Simulation summary

Within GGA-PBEsol, the Ru_Co defect (site 2 of 10) in Co₁₀NiCu [P3m1, trigonal] (Ru doping level: 10%) is found to have a unit-cell parameter a of 2.496 angstrom, a lattice parameter c of 23.98 angstrom, a mean dopant–neighbour distance over the 12 closest atoms of 2.512 angstrom and a volume change per atom of 3.189 %.
Sc₆RhTe₂ [P31m, trigonal] was studied in r²SCAN, where its unit-cell parameter a equals 7.768 angstrom and its lattice parameter c equals 3.796 angstrom.
TiW₂NbO₈ [Cmm2, orthorhombic] was studied in r²SCAN, where its unit-cell parameter a equals 6.750 angstrom, its cell parameter along the b axis equals 6.874 angstrom, its lattice parameter c equals 5.759 angstrom, its volumetric mass density equals 7.910 g/cm3, its avg. NN distance r_NN equals 1.953 angstrom and its minimum atomic pair distance r_min equals 1.914 angstrom.
Within r²SCAN, the Si_Al defect in Heusler ScPd₂Al (1 out of 8) is found to have a unit-cell parameter a of 6.333 angstrom, a mean dopant–neighbour distance over the 8 closest atoms of 2.732 angstrom and a volume change per atom of -0.449 %.
The Pb_Ge defect in La₁₀Ge₃As₃ [P6̄2m, hexagonal] (1 out of 6) was studied in r²SCAN, where its unit-cell parameter a equals 9.128 angstrom, its lattice parameter c equals 6.665 angstrom, its mean dopant–neighbour distance over the 9 closest atoms equals 3.398 angstrom and its volume change per atom equals 1.294 %.
Within r²SCAN, the Al_As defect in La₄BiAs₂ [P2₁/m, monoclinic] (1 out of 8) is found to have a unit-cell parameter a of 4.464 angstrom, a cell parameter along the b axis of 14.61 angstrom, a lattice parameter c of 7.550 angstrom, a mean dopant–neighbour distance over the 6 closest atoms of 3.113 angstrom and a volume change per atom of 1.014 %.
Within r²SCAN, the Te_S defect (next to 2 Al) in AcAlS₃ [C2/m, monoclinic] (1 out of 18) is found to have a unit-cell parameter a of 12.22 angstrom, a cell parameter along the b axis of 9.035 angstrom, a lattice parameter c of 4.567 angstrom, a mean dopant–neighbour distance over the 2 closest atoms of 2.565 angstrom and a volume change per atom of 2.346 %.
Within GGA-PBEsol, I substituting for S (site 1 of 2) in ScBi3S6 [R-3] (8.33% I) is found to have a unit-cell parameter a of 11.24 angstrom, a lattice parameter c of 14.50 angstrom, a mean dopant–neighbour distance over the 4 closest atoms of 3.217 angstrom and a volume change per atom of 2.116 %.
Lu substituting for Sc in ScNi2Ag [P4/mmm] (12.5% Lu) was studied in r²SCAN, where its unit-cell parameter a equals 3.983 angstrom, its lattice parameter c equals 3.588 angstrom, its mean dopant–neighbour distance over the 12 closest atoms equals 2.762 angstrom and its volume change per atom equals 0.868 %.
Gd substituting for Ti in half-Heusler TiPtGe [F-43m] (1 in 8) was studied in GGA-PBEsol, where its unit-cell parameter a equals 5.982 angstrom, its mean dopant–neighbour distance over the 4 closest atoms equals 2.710 angstrom and its volume change per atom equals 3.167 %.
Within r²SCAN, Nb2Te [C2/m] is found to have a unit-cell parameter a of 14.71 angstrom, a cell parameter along the b axis of 3.558 angstrom and a lattice parameter c of 9.596 angstrom.
Mn substituting for Ti in baddeleyite-type TiO2 [P21/c] (1 in 8) was studied in HSE, where its unit-cell parameter a equals 4.796 angstrom, its cell parameter along the b axis equals 4.773 angstrom, its lattice parameter c equals 5.071 angstrom, its mean dopant–neighbour distance over the 7 closest atoms equals 2.025 angstrom and its volume change per atom equals -0.190 %.